First-principles data

With LDA+U, we obtain for BaCu3Ru4O12 (Im-3) a net spin moment of 0.01 Bohr magnetons per atom.